DFT results

ωB97M-V//r²SCAN+rVV10 run on α-cristobalite SiO₂(101), θ(F) = 4.9 nm⁻², etch step (*O)2SiF2 + F(g) → (*O)SiF3 + *O• (F• breaking the Si-O back bond, from the Si side; once the site has reacted with 1 HF), 1.63 nm² cell (remark: r2SCAN+rVV10 missed its lab check on barriers; a barrierless path may exist; semilocal DFT tends to lower or remove radicals' barriers) finished: activation barrier relative to the adsorbed state = 0.15 eV, reverse barrier = 0.67 eV, overall energy barrier (largest energy rise from any state to any later state) = 0.15 eV